With r2SCAN, we obtain for LaPt2B (space group P6222) a phonon energy below which half of the resistivity at 77 K lies of 8.1 meV. With r2SCAN, we obtain for La8GeAs3Se4 (space group R-3m) a phonon energy below which half of the resistivity at 77 K lies of 14 meV. With r2SCAN, we obtain for WRh3 (space group P63/mmc) a phonon energy below which half of the resistivity at 77 K lies of 18 meV. With PBEsol, we obtain for ScCoB4 (space group Pbam) a phonon energy below which half of the resistivity at 77 K lies of 28 meV. Calculations on hexagonal hafnium diboride with r2SCAN yield a phonon energy below which half of the resistivity at 77 K lies of 21 meV. Calculations on La7Pd3 (space group P63mc) with r2SCAN yield a phonon energy below which half of the resistivity at 77 K lies of 6.9 meV. Calculations on BaAu5 (space group P6/mmm) with PBEsol with spin–orbit coupling yield a phonon energy below which half of the resistivity at 77 K lies of 6.6 meV. With r2SCAN, we obtain for SrPtIn2 (space group Cmcm) a phonon energy below which half of the resistivity at 77 K lies of 9.4 meV. With PBEsol with spin–orbit coupling, we obtain for rock-salt HfC (space group Fm-3m) a phonon energy below which half of the resistivity at 77 K lies of 17 meV. With r2SCAN, we obtain for MgZr2 (space group R-3m) a phonon energy below which half of the resistivity at 77 K lies of 9.8 meV. With r2SCAN, we obtain for ZrRhSi (space group Pnma) a phonon energy below which half of the resistivity at 77 K lies of 16 meV. With r2SCAN, we obtain for Zr2IrSi2 (space group P4/mbm) a phonon energy below which half of the resistivity at 77 K lies of 16 meV.